First-principles data

According to revPBE, tetragonal Sc₂PBr₃ in P4/mmm has a DOS within ~0.2 eV of E_F of 0.367 states/eV per atom.

At the LDA level, GeIn2STe3 in R3m shows a formation energy from the elements of -0.30 eV/atom.

According to PBEsol, La2YSc3O9 in P3m1 has an electron effective mass m* of 1.79 m_e.

According to PBEsol, rhombohedral AgPd₃Zn₄ in R3̄m (under an applied pressure of 4 GPa) has a lattice parameter along the a axis of 5.621 angstrom, a c of 12.27 angstrom, a calculated density of 10.22 g/cm3, a mean nearest-neighbour distance of 2.611 angstrom, a minimum first-shell coordination distance d_min of Ag of 2.611 angstrom and a longest Ag bond length in the first coordination shell of 2.810 angstrom.

At the PBEsol level, CoAg4 in P-1 shows a cell volume per atom of 15.5 Å^3/atom.

At the LDA level, monoclinic MgPt₃N₃F₃ in Pm (-3% biaxial strain parallel to (001)) shows a DOS within ~0.2 eV of E_F of 0.310 states/eV per atom, a strain energy of 25.27 meV atom⁻¹ and a mean in-plane stress (negative in compression) of -8.793 GPa.

At the PBEsol level, Al3Ni2 in R-3m (+3% biaxial strain in the (11-20) plane) shows a c of 31.63 angstrom, a calculated density of 4.774 g/cm3, a mean nearest-neighbour distance of 2.482 angstrom, a minimum first-shell coordination distance d_min of Al of 2.434 angstrom, a longest Al bond length in the first coordination shell of 2.978 angstrom and a lattice strain perpendicular to the (112̄0) planes of -2.543 %. As measured, unstrained Al3Ni2 (P-3m1) has a density of 4.9 g/cm³.

At the rigid-ion Morse (force field) level, monoclinic ordered Mg₀.₂Zn₀.₈O in Cm ((100) in-plane biaxial strain of +1%, no out-of-plane cell relaxation) shows a strain energy of 2.321 meV atom⁻¹ and a mean in-plane stress (negative in compression) of 3.095 GPa.

According to MACE-MPA-0+D3(BJ) (machine-learned potential), orthorhombic Sr₂ZrSnO₆ in Amm2 has a lowest optical phonon frequency at Γ (imaginary shown as negative) of 22.02 cm⁻¹.

At the PW91 level, hexagonal TaP (tantalum phosphide) in P6̄m2 (-2.25% biaxial strain parallel to (112̄0)) shows a cell volume per atom of 15.6 Å^3/atom.

According to PBE, bcc iron has a calculated density of 8.200 g/cm3, a mean nearest-neighbour distance of 2.449 angstrom, a lattice parameter along the a axis of 2.828 angstrom and an average of the 8 shortest interatomic distances from the Fe site of 2.449 angstrom. Experiment gives it a density of 7.86 g/cm³ (α (bcc)) and a = 2.87 Å (approximate).

At the r2SCAN level, TiMo2SiC4 in P3m1 (P3m1 order with 30% unlike pairs) shows a DOS within ~0.4 eV of E_F of 0.467 states/eV per atom and an energy relative to the P3m1 ordering with 20% unlike pairs of 24.62 meV atom⁻¹.

At the HSE06@PBE level, orthorhombic La₄N₂Te₃ in Pnnm shows a calculated bandgap energy of 1.34 eV.

At the r2SCAN level, Sn5Ge4Si in Cm shows a DOS within ~0.2 eV of E_F of 0.033 states/eV per atom.

At the PBEsol level, orthorhombic ordered Hf₀.₂₅Zr₀.₅Ti₀.₂₅O₂ in C222 (+1% biaxial strain parallel to (001)) shows an electron effective mass m* of 0.85 m_e.

According to optB88-vdW, orthorhombic ordered W₀.₇₅Mo₀.₂₅Se₂ in Imm2 (+2% biaxial strain parallel to (010)) has a calculated bandgap energy of 0.79 eV.

According to SCAN, monoclinic RuPdNi₂Ge₄ in Pm has a formation energy from the elements of -0.38 eV/atom.

At the PET-MAD-S 1.6+D3(BJ) (machine-learned potential) level, trigonal BaCd₂CSe in P3m1 (+1% biaxial strain parallel to (0001)) shows a cell volume per atom of 23.6 Å^3/atom.

At the r2SCAN+D3(BJ) level, rhombohedral Ga₃ScO₆ in R3 shows a cell volume per atom of 10.1 Å^3/atom.

At the LDA level, IrAgO3 in Fd-3m shows a formation energy from the elements of -0.75 eV/atom.

According to PET-OMAD-S (machine-learned potential), trigonal Hf₂Zr₃VN₆ in P3m1 has a compression modulus of 248 GPa.

According to PBEsol, BaZnF4 in R-3m (at 15 GPa) has a calculated density of 6.388 g/cm3, a mean nearest-neighbour distance of 2.122 angstrom, a minimum first-shell coordination distance d_min of Ba of 2.463 angstrom, a longest Ba bond length in the first coordination shell of 2.878 angstrom and a volumetric change of -18.54 %.

At the PBEsol level, PbSi5C2Ge4 in Pm shows an average of the 6 shortest interatomic distances from the Pb site of 2.941 angstrom.

According to PBEsol, zinc blende cadmium sulfide in F4̄3m has a highest phonon frequency at q = 0 for the cell used in the calculation of 285.0 cm⁻¹.